DFT results

Boltzmann equation in r²SCAN run on Ba4Bi2O (barium bismuth oxide) (I4mm, #107) finished: off-diagonal share of the lattice thermal conductivity at room temperature from r2SCAN Boltzmann transport = 8.52 %, ratio of κ_L in the most conductive direction to that in the least conductive at room temperature (Boltzmann transport, r²SCAN) = 2.08, lowest directional κ_L at room temperature (r2SCAN, phonon BTE) = 0.71 W m-1 K-1, mean relative spectral width of the phonon modes at room temperature from Boltzmann transport theory at the r²SCAN level = 3.71 %, average lattice thermal conductivity at room temperature (r2SCAN) = 1.22 W m-1 K-1
Boltzmann equation in r²SCAN run on Y2SO6 (P212121, #19) finished: off-diagonal share of the lattice thermal conductivity at room temperature from r2SCAN Boltzmann transport = 8.75 %, ratio of κ_L in the most conductive direction to that in the least conductive at room temperature (Boltzmann transport, r²SCAN) = 1.16, r2SCAN phonon thermal conductivity κ_ph in the direction of poorest heat conduction at room temperature = 4.19 W m-1 K-1, mean relative spectral width of the phonon modes at room temperature from Boltzmann transport theory at the r²SCAN level = 1.77 %, average lattice thermal conductivity at room temperature from the Boltzmann transport equation with r2SCAN = 4.59 W m-1 K-1
Boltzmann equation in r²SCAN run on LaSc3Te6 (lanthanum scandium telluride) (P21/m, #11) finished: off-diagonal share of the lattice thermal conductivity at room temperature from r2SCAN Boltzmann transport = 12.95 %, ratio of κ_L in the most conductive direction to that in the least conductive at room temperature (Boltzmann transport, r²SCAN) = 2.37, lowest directional κ_L at room temperature (r2SCAN, phonon BTE) = 0.96 W m-1 K-1, mean relative spectral width of the phonon modes at room temperature from Boltzmann transport theory at the r²SCAN level = 2.06 %, average lattice thermal conductivity at room temperature (r2SCAN) = 1.55 W m-1 K-1
Boltzmann equation in r²SCAN run on La6MoO12 (lanthanum molybdenum oxide) (R-3, #148) finished: off-diagonal share of the lattice thermal conductivity at room temperature from r2SCAN Boltzmann transport = 14.76 %, ratio of κ_L in the most conductive direction to that in the least conductive at room temperature (Boltzmann transport, r²SCAN) = 1.29, lowest directional κ_L at room temperature (r2SCAN, phonon BTE) = 2.71 W m-1 K-1, average frequency-normalised phonon broadening at room temperature at the r2SCAN level = 3.3 %, average lattice thermal conductivity at room temperature (r2SCAN) = 2.97 W m-1 K-1
Boltzmann equation in r²SCAN run on t-zirconium dioxide finished: off-diagonal share of the lattice thermal conductivity at room temperature from r2SCAN Boltzmann transport = 8.57 %, ratio of κ_L in the most conductive direction to that in the least conductive at room temperature (Boltzmann transport, r²SCAN) = 1.38, lowest directional κ_L at room temperature (r2SCAN, phonon BTE) = 4.41 W m-1 K-1, average frequency-normalised phonon broadening at room temperature at the r2SCAN level = 5.1 %, average lattice thermal conductivity at room temperature (r2SCAN) = 5.53 W m-1 K-1 [lab value: thermal conductivity = 3 W/(m K) (tetragonal (Y-TZP), ceramic, yttria-stabilised)]
Boltzmann equation in r²SCAN run on BiAl2S4 (bismuth aluminum sulfide) (P4/nnc, #126) finished: off-diagonal share of the lattice thermal conductivity at room temperature from r2SCAN Boltzmann transport = 5.00 %, ratio of κ_L in the most conductive direction to that in the least conductive at room temperature (Boltzmann transport, r²SCAN) = 2.06, lowest directional κ_L at room temperature (r2SCAN, phonon BTE) = 4.02 W m-1 K-1, mean relative spectral width of the phonon modes at room temperature from Boltzmann transport theory at the r²SCAN level = 1.50 %, average lattice thermal conductivity at room temperature from the Boltzmann transport equation with r2SCAN = 5.44 W m-1 K-1, r2SCAN orientationally averaged lattice thermal conductivity κ_lat for 20 nm grains at room temperature = 1.88 W m-1 K-1
Boltzmann equation in r²SCAN+rVV10 run on Cd2ZnTe3 (cadmium zinc telluride) (Cc, #9) finished: off-diagonal share of the lattice thermal conductivity at room temperature from r2SCAN Boltzmann transport = 3.04 %, ratio of κ_L in the most conductive direction to that in the least conductive at room temperature (Boltzmann transport, r²SCAN) = 1.14, lowest directional κ_L at room temperature (r2SCAN, phonon BTE) = 3.78 W m-1 K-1, mean relative spectral width of the phonon modes at room temperature from Boltzmann transport theory at the r²SCAN level = 1.87 %, isotropically averaged lattice contribution to the thermal conductivity at room temperature (vdW-corrected r2SCAN) = 3.97 W m-1 K-1
Boltzmann equation in r²SCAN run on sulvanite Cu3NbTe4 finished: off-diagonal share of the lattice thermal conductivity at room temperature from r2SCAN Boltzmann transport = 0.98 %, ratio of κ_L in the most conductive direction to that in the least conductive at room temperature (Boltzmann transport, r²SCAN) = 1.00, lowest directional κ_L at room temperature (r2SCAN, phonon BTE) = 5.01 W m-1 K-1, mean relative spectral width of the phonon modes at room temperature from Boltzmann transport theory at the r²SCAN level = 1.08 %, average lattice thermal conductivity at room temperature from the Boltzmann transport equation with r2SCAN = 5.01 W m-1 K-1
Boltzmann equation in r²SCAN run on Na3BP2 (P21/c, #14) finished: off-diagonal share of the lattice thermal conductivity at room temperature from r2SCAN Boltzmann transport = 36.23 %, ratio of κ_L in the most conductive direction to that in the least conductive at room temperature (Boltzmann transport, r²SCAN) = 1.37, lowest directional κ_L at room temperature (r2SCAN, phonon BTE) = 0.87 W m-1 K-1, mean relative spectral width of the phonon modes at room temperature from Boltzmann transport theory at the r²SCAN level = 5.56 %, average lattice thermal conductivity at room temperature (r2SCAN) = 0.996 W m-1 K-1
Boltzmann equation in r²SCAN run on CdBeO2 (cadmium beryllium oxide) (I-42d, #122) finished: off-diagonal share of the lattice thermal conductivity at room temperature from r2SCAN Boltzmann transport = 4.00 %, ratio of κ_L in the most conductive direction to that in the least conductive at room temperature (Boltzmann transport, r²SCAN) = 1.11, lowest directional κ_L at room temperature (r2SCAN, phonon BTE) = 8.26 W m-1 K-1, mean relative spectral width of the phonon modes at room temperature from Boltzmann transport theory at the r²SCAN level = 1.70 %, average lattice thermal conductivity at room temperature (r2SCAN) = 8.8 W m-1 K-1
Boltzmann equation in r²SCAN run on lithium aluminum telluride (I-42d, #122) finished: off-diagonal share of the lattice thermal conductivity at room temperature from r2SCAN Boltzmann transport = 1.32 %, ratio of κ_L in the most conductive direction to that in the least conductive at room temperature (Boltzmann transport, r²SCAN) = 1.34, r2SCAN phonon thermal conductivity κ_ph in the direction of poorest heat conduction at room temperature = 6.39 W m-1 K-1, mean relative spectral width of the phonon modes at room temperature from Boltzmann transport theory at the r²SCAN level = 1.13 %, average lattice thermal conductivity at room temperature from the Boltzmann transport equation with r2SCAN = 7.12 W m-1 K-1
Boltzmann equation in r²SCAN+rVV10 run on Ba5In2Sb6 (barium indium antimonide) (Pbam, #55) finished: off-diagonal share of the lattice thermal conductivity at room temperature from r2SCAN Boltzmann transport = 11.90 %, ratio of κ_L in the most conductive direction to that in the least conductive at room temperature (Boltzmann transport, r²SCAN) = 1.83, lowest directional κ_L at room temperature (r2SCAN, phonon BTE) = 0.88 W m-1 K-1, mean relative spectral width of the phonon modes at room temperature from Boltzmann transport theory at the r²SCAN level = 1.91 %, isotropically averaged lattice contribution to the thermal conductivity at room temperature (vdW-corrected r2SCAN) = 1.22 W m-1 K-1
Boltzmann equation in r²SCAN+rVV10 run on CdBe4Te5 (cadmium beryllium telluride) (I-4m2, #119) finished: off-diagonal share of the lattice thermal conductivity at room temperature from r2SCAN Boltzmann transport = 0.76 %, ratio of κ_L in the most conductive direction to that in the least conductive at room temperature (Boltzmann transport, r²SCAN) = 2.66, lowest directional κ_L at room temperature (r2SCAN, phonon BTE) = 5.11 W m-1 K-1, mean relative spectral width of the phonon modes at room temperature from Boltzmann transport theory at the r²SCAN level = 0.65 %, average lattice thermal conductivity at room temperature from the Boltzmann transport equation with r2SCAN = 10.78 W m-1 K-1
Boltzmann equation in r²SCAN run on BaZnO2 (P3121) finished: off-diagonal share of the lattice thermal conductivity at room temperature from r2SCAN Boltzmann transport = 9.00 %, ratio of κ_L in the most conductive direction to that in the least conductive at room temperature (Boltzmann transport, r²SCAN) = 1.15, lowest directional κ_L at room temperature (r2SCAN, phonon BTE) = 2.74 W m-1 K-1, mean relative spectral width of the phonon modes at room temperature from Boltzmann transport theory at the r²SCAN level = 3.20 %, average lattice thermal conductivity at room temperature (r2SCAN) = 2.9 W m-1 K-1
Boltzmann equation in r²SCAN+rVV10 run on Ag2CdSiTe4 (I-4, #82) finished: off-diagonal share of the lattice thermal conductivity at room temperature from r2SCAN Boltzmann transport = 12.57 %, ratio of κ_L in the most conductive direction to that in the least conductive at room temperature (Boltzmann transport, r²SCAN) = 1.13, lowest directional κ_L at room temperature (r2SCAN, phonon BTE) = 0.73 W m-1 K-1, mean relative spectral width of the phonon modes at room temperature from Boltzmann transport theory at the r²SCAN level = 5.13 %, average lattice thermal conductivity at room temperature from the Boltzmann transport equation with r2SCAN = 0.80 W m-1 K-1
Boltzmann equation in r²SCAN+rVV10 run on 1T-hafnium disulfide (P-3m1, #164) finished: off-diagonal share of the lattice thermal conductivity at room temperature from r2SCAN Boltzmann transport = 0.67 %, lowest directional κ_L at room temperature (r2SCAN, phonon BTE) = 2.96 W m-1 K-1, mean relative spectral width of the phonon modes at room temperature from Boltzmann transport theory at the r²SCAN level = 2.75 %, average lattice thermal conductivity at room temperature from the Boltzmann transport equation with r2SCAN = 13.62 W m-1 K-1
Boltzmann equation in r²SCAN run on La3YO6 (lanthanum yttrium oxide) (Ia-3, #206) finished: off-diagonal share of the lattice thermal conductivity at room temperature from r2SCAN Boltzmann transport = 9.61 %, ratio of κ_L in the most conductive direction to that in the least conductive at room temperature (Boltzmann transport, r²SCAN) = 1.00, lowest directional κ_L at room temperature (r2SCAN, phonon BTE) = 6.42 W m-1 K-1, mean relative spectral width of the phonon modes at room temperature from Boltzmann transport theory at the r²SCAN level = 2.13 %, average lattice thermal conductivity at room temperature (r2SCAN) = 6.42 W m-1 K-1
Boltzmann equation in r²SCAN run on SrMo2O4(AsO4)2 (P21/c, #14) finished: off-diagonal share of the lattice thermal conductivity at room temperature from r2SCAN Boltzmann transport = 24.42 %, ratio of κ_L in the most conductive direction to that in the least conductive at room temperature (Boltzmann transport, r²SCAN) = 2.06, lowest directional κ_L at room temperature (r2SCAN, phonon BTE) = 1.13 W m-1 K-1, mean relative spectral width of the phonon modes at room temperature from Boltzmann transport theory at the r²SCAN level = 2.62 %, average lattice thermal conductivity at room temperature (r2SCAN) = 1.62 W m-1 K-1
Boltzmann equation in r²SCAN run on scheelite-type barium tungstate finished: off-diagonal share of the lattice thermal conductivity at room temperature from r2SCAN Boltzmann transport = 9.00 %, ratio of κ_L in the most conductive direction to that in the least conductive at room temperature (Boltzmann transport, r²SCAN) = 1.19, lowest directional κ_L at room temperature (r2SCAN, phonon BTE) = 2.23 W m-1 K-1, mean relative spectral width of the phonon modes at room temperature from Boltzmann transport theory at the r²SCAN level = 2.40 %, average lattice thermal conductivity at room temperature (r2SCAN) = 2.5 W m-1 K-1 [lab value: thermal conductivity = 3 W/(m K) (tetragonal)]
Boltzmann equation in r²SCAN run on ordered Ba0.5Sr0.5CeO3 (P21/m, #11) finished: off-diagonal share of the lattice thermal conductivity at room temperature from r2SCAN Boltzmann transport = 30.12 %, ratio of κ_L in the most conductive direction to that in the least conductive at room temperature (Boltzmann transport, r²SCAN) = 1.22, lowest directional κ_L at room temperature (r2SCAN, phonon BTE) = 1.44 W m-1 K-1, mean relative spectral width of the phonon modes at room temperature from Boltzmann transport theory at the r²SCAN level = 6.49 %, average lattice thermal conductivity at room temperature (r2SCAN) = 1.6 W m-1 K-1
Boltzmann equation in r²SCAN run on orthorhombic lanthanum scandate (Pnma, #62) finished: off-diagonal share of the lattice thermal conductivity at room temperature from r2SCAN Boltzmann transport = 8.54 %, ratio of κ_L in the most conductive direction to that in the least conductive at room temperature (Boltzmann transport, r²SCAN) = 1.17, lowest directional κ_L at room temperature (r2SCAN, phonon BTE) = 4.71 W m-1 K-1, average frequency-normalised phonon broadening at room temperature at the r2SCAN level = 2.6 %, average lattice thermal conductivity at room temperature from the Boltzmann transport equation with r2SCAN = 5.13 W m-1 K-1
Boltzmann equation in r²SCAN run on BeGeAs2 (I-42d) finished: off-diagonal share of the lattice thermal conductivity at room temperature from r2SCAN Boltzmann transport = 0.00 %, ratio of κ_L in the most conductive direction to that in the least conductive at room temperature (Boltzmann transport, r²SCAN) = 1.03, lowest directional κ_L at room temperature (r2SCAN, phonon BTE) = 45.25 W m-1 K-1, average frequency-normalised phonon broadening at room temperature at the r2SCAN level = 0.2 %, average lattice thermal conductivity at room temperature from the Boltzmann transport equation with r2SCAN = 46.05 W m-1 K-1
Boltzmann equation in r²SCAN run on ZrOSe (P213) finished: off-diagonal share of the lattice thermal conductivity at room temperature from r2SCAN Boltzmann transport = 1.58 %, ratio of κ_L in the most conductive direction to that in the least conductive at room temperature (Boltzmann transport, r²SCAN) = 1.00, lowest directional κ_L at room temperature (r2SCAN, phonon BTE) = 8.10 W m-1 K-1, mean relative spectral width of the phonon modes at room temperature from Boltzmann transport theory at the r²SCAN level = 0.65 %, average lattice thermal conductivity at room temperature from the Boltzmann transport equation with r2SCAN = 8.10 W m-1 K-1, r2SCAN orientationally averaged lattice thermal conductivity κ_lat for 20 nm grains at room temperature = 2.9 W m-1 K-1
Boltzmann equation in r²SCAN run on KTaWO6 (potassium tantalum tungsten oxide) (Ima2, #46) finished: off-diagonal share of the lattice thermal conductivity at room temperature from r2SCAN Boltzmann transport = 31.00 %, ratio of κ_L in the most conductive direction to that in the least conductive at room temperature (Boltzmann transport, r²SCAN) = 1.20, lowest directional κ_L at room temperature (r2SCAN, phonon BTE) = 1.55 W m-1 K-1, mean relative spectral width of the phonon modes at room temperature from Boltzmann transport theory at the r²SCAN level = 5.90 %, average lattice thermal conductivity at room temperature (r2SCAN) = 1.73 W m-1 K-1